r2SCAN gives VMnFeGe [F-43m] an elastic constant (C11) of 447 GPa, an elastic constant (C12) of 163 GPa and an elastic constant (C44) of 149 GPa.
r2SCAN gives Ba4SrSn5O15 [R-3m] an energy above hull of 8 meV/atom, a cohesive energy of 5.21 eV/atom, a density of 7.00 g/cm³ and a formation energy with spin-orbit coupling of -2.453 eV/atom.